Calculated properties

formula & space group & case & functional & remark & result \\
\hline
gaseous NHBr2 & - & name: dibromoamine & binary-encounter-Bethe (BEB) theory on Hartree-Fock orbitals with an ωB97M-V threshold & not checked against measurements & Maxwell-averaged electron ionisation rate coefficient ⟨σv⟩ at T_e = 2 eV 2.9e-16 m³/s; Maxwell-averaged electron ionisation rate coefficient ⟨σv⟩ at T_e = 3 eV 2.4e-15 m³/s; Maxwell-averaged electron ionisation rate coefficient ⟨σv⟩ at T_e = 5 eV 1.5e-14 m³/s; Maxwell-averaged electron ionisation rate coefficient ⟨σv⟩ at T_e = 10 eV 7.5e-14 m³/s \\
tetragonal HfSiO4 & I4_1/amd, tetragonal & complex of substitutional nitrogen on the oxygen site and substitutional nitrogen on the oxygen site, net charge 0 e & r2SCAN meta-GGA & such values missed their lab check & Si 2p initial-state CLS (binding-energy scale, perfect-crystal reference) of one atom at a distance of 2.1 Å from the defect centre -0.26 eV; Si 2p initial-state CLS (binding-energy scale, perfect-crystal reference) of one atom at a distance of 2.2 Å from the defect centre -0.33 eV; O 1s binding energy shift from the defect-free crystal in the initial-state approximation, for one atom 2.5 Å from the defect centre (lower value of 2 site types at this distance) -0.37 eV; initial-state O 1s core-level shift (CLS, binding-energy scale) from pristine bulk for one atom in the shell 2.5 Å from the defect center, higher in value of the shell's 2 site classes -0.23 eV; O 1s binding energy shift from the defect-free crystal in the initial-state approximation, for one atom 2.8 Å from the defect centre (lower value of 2 site types at this distance) -0.20 eV; initial-state O 1s core-level shift (CLS, binding-energy scale) from pristine bulk for one atom in the shell 2.8 Å from the defect center, higher in value of the shell's 2 site classes -0.09 eV \\
gas-phase dissociative electron attachment e⁻ + GeEtCl → GeEt⁻ + Cl & - & - & CCSD(T)//ωB97X-D3(BJ) & not checked against measurements & thermodynamic threshold (T = 0 K) 3.24 eV \\
Cl–Si(100)(2×1) with one Si–Cl bond per dimer atom & - & C atom (in C4H10AlO; bonded to 3 H and C; one of 2 alike) of reacted AlMe2(OiPr) (split into C4H10AlClO (with Cl from the slab, with no bond to the surface) and CH3 (on Si)), θ = 0.85 nm⁻² & PBEsol ΔSCF on r2SCAN+rVV10 geometries & not checked against measurements; other products may be lower & C 1s binding energy shift relative to C bonded to 3 H and C in gas-phase AlMe2(OiPr) -0.88 eV \\
amorphous HfF4 & - & reaction Hf* + 4 F* + SiBr4(g) → Hf vacancy + HfF3Br(g) + SiFBr3(g) at a top Hf atom (originally bonded to 6 F), surface area of 1.39 nm² per cell & r2SCAN+rVV10 & this method missed its lab check on which materials etch; one site of one small amorphous model & overall reaction energy per atom removed 2.62 eV \\
amorphous SiO2 with 4.1 OH per nm² & - & Mo(C6H6)2 adsorbed on a full inhibitor layer of (dimethylamino)trimethylsilane (bound by SiMe3(NMe2) + H* → SiC3H9* + C2H7N; 2.8 per nm²), 1.45 nm² cell, gas at 10 Pa & transition-state theory on optB88-vdW//r2SCAN+rVV10 & not checked against measurements; a structure isn't fully relaxed; one patch of a glass that a learned potential made; the slab has a lower form; with estimated vibrations & log10 θ_eq of the intact molecule at 250 °C, neglecting reactions -5.5 \\
reaction MoH2Cp2* → MoH2(cyclo[CCHCHCHCH])(Cp)* + H* on Si-terminated hexagonal MoSi2(10-11) & - & - & RPBE//rev-vdW-DF2 & - & energy barrier for the surface reaction from the adsorbed initial state 1.31 eV; transition-state level on the energy profile, with the gas-phase reactant as zero 1.34 eV \\
gas-phase electron-impact dissociative ionization CF2ClBr + e⁻ → F⁺ + CFClBr + 2e⁻ & - & - & PBE0-D3(BJ)//ωB97X-D3(BJ) & - & thermodynamic threshold (T = 0 K) 22.14 eV \\